{"compound": "hcp yttrium", "system": "substitutional Zr impurity, 1 out of 36", "method": "TM", "remark": "doubtful: it includes the strain energy of another functional's geometry", "energy of substitution [eV]": 0.43}
{"compound": "cesium tetrachloroplatinate(II)", "space_group": "P4/mmm, #123", "system": "substitutional Ga impurity at the Pt site, 1 out of 4", "method": "r2SCAN+D3(BJ)-ATM", "total spin moment ms of the cell [μB]": 1, "maximum local spin moment [μB]": 0.318}
{"compound": "Cs2SiH2F4", "space_group": "C2/m, #12", "method": "r2SCAN-L", "remark": "doubtful: it includes the strain energy of another functional's geometry", "E_form [eV/atom]": -2.25}
{"compound": "CaIr2Sn2", "space_group": "Cmme, #67", "system": "substitutional Sr impurity at the Ca site, 1 out of 6", "method": "HSE03", "electronic density of states near the Fermi level (within about 0.4 eV) [states/eV per atom]": 0.404}
{"compound": "La4RuAu", "space_group": "C2/c, #15", "system": "(001)-oriented surface, film thickness 12.2 Å", "method": "r²SCAN", "electronic density of states near the Fermi level (within about 0.2 eV) [states/eV per atom]": 1.013}
{"compound": "Sb4Te3", "space_group": "R-3m, #166", "system": "substitutional Mn impurity at the Sb site (site 4 of 4), doped with 3.12% manganese", "method": "optPBE-vdW", "remark": "doubtful: the moment doesn't fit the electron count, so bands are partly filled on this k-mesh", "total spin moment ms of the cell [μB]": 4.934, "maximum local spin moment [μB]": 4.142}
{"compound": "hafnium germanate", "space_group": "C2/c, #15", "system": "neutral O-site vacancy, supercell size: 24 atoms, reference: pure elements", "method": "optB86b-vdW", "remark": "doubtful: it includes the strain energy of another functional's geometry", "defect formation energy [eV]": 4.04}
{"compound": "Sr2CdTeO6", "space_group": "C2/m, #12", "system": "(010)-oriented surface, film thickness 5.7 Å", "method": "r2SCAN+D4", "conduction band minimum below the vacuum level [eV]": 4.28}
{"compound": "InAl3PAs3", "space_group": "R3m", "system": "(11-20) surface, 8.1 Å film", "method": "HSE06", "calculated band gap [eV]": 1.90}
{"compound": "Zr4CoIrPt2Cu4Al4", "space_group": "I-42m, #121", "method": "r2SCAN+rVV10", "atomic volume [A^3/atom]": 15.3}
{"compound": "BeZn2Te3", "space_group": "P3m1, #156", "system": "(11-20)-oriented surface, film thickness 6.3 Å", "method": "HSE06", "mean nearest-neighbor separation [Å]": 2.502, "slab thickness d between the centres of the outermost atoms [Å]": 4.721, "shortest interatomic contact [Å]": 2.369}
{"compound": "Ba5SnGe2", "space_group": "Fmmm, #69", "system": "substitutional Cu impurity at the Ge site, 1 out of 8", "method": "r²SCAN", "unit cell dimension a [Å]": 12.35, "lattice constant b [Å]": 12.45, "cell length c [Å]": 16.71, "mean distance between the dopant and the closest atom [Å]": 2.401, "volume change per atom [%]": -0.056}
{"compound": "CrRu3", "space_group": "P-6m2, #187", "system": "(11-20)-oriented surface, film thickness 8.0 Å", "method": "r2SCAN+rVV10", "work function Φ [eV]": 4.46}
{"compound": "ScZrTaO6", "space_group": "P42nm, #102", "method": "WC", "remark": "doubtful: it includes the strain energy of another functional's geometry", "E_form [eV/atom]": -3.41}
{"compound": "KYSiS4", "space_group": "P21, #4", "method": "r2SCAN+D3(BJ)", "calculated largest Eg near the Fermi energy [eV]": 3.182, "calculated energy separation between the highest filled and lowest empty states [eV]": 3.182}
{"compound": "Y6SbP2Se3", "space_group": "P-1, #2", "method": "vdW-DF-C09", "electronic density of states near the Fermi level (within about 0.4 eV) [states/eV per atom]": 0.328}
{"compound": "Mg3Y3IrPt2", "space_group": "P31m, #157", "method": "r²SCAN", "unit cell dimension a [Å]": 7.317, "cell length c [Å]": 4.083}
{"compound": "Ba3Hf2O7", "space_group": "I4/mmm, #139", "method": "RS-DDH", "calculated largest Eg near the Fermi energy [eV]": 5.701, "calculated energy separation between the highest filled and lowest empty states [eV]": 5.701}
{"compound": "Ti4NbGa3", "space_group": "I4/mcm", "system": "(101) surface, 11.2 Å film", "method": "r²SCAN", "remark": "doubtful", "surface formation energy [J/m²]": 1.97}
{"compound": "BaBiS2F", "space_group": "P4/nmm, #129", "system": "(101)-oriented surface, film thickness 11.8 Å", "method": "HISS", "remark": "doubtful: it includes the strain energy of another functional's geometry", "surface formation energy [J/m²]": 0.47}
{"compound": "NiAgSe3", "system": "slab model of the (010) surface, slab thickness of about 12 Å, surface indexed in the ordered cell", "method": "GGA-PBEsol", "unit cell dimension a [Å]": 5.791, "lattice constant b [Å]": 6.601, "mean nearest-neighbor separation [Å]": 2.386, "geometric thickness (center to center of the outermost atoms) [Å]": 10.29}
{"compound": "IrCo2Al4", "space_group": "R-3m, #166", "system": "(0001)-oriented surface, film thickness 6.5 Å", "method": "GGA-PBEsol", "work function Φ [eV]": 4.43}
{"compound": "Ti2TaNbC2", "space_group": "P3m1", "system": "neutral C vacancy (next to 3 Nb and 3 Ta), 48-atom cell, from the pure elements", "method": "PET-OMAD-S (machine-learned potential)", "defect formation energy [eV]": 2.57}
{"compound": "KCdSbCl6", "space_group": "P312, #149", "system": "(11-20)-oriented surface, film thickness 13.7 Å", "method": "N12", "calculated lowest direct band-gap energy E_dir [eV]": 3.426}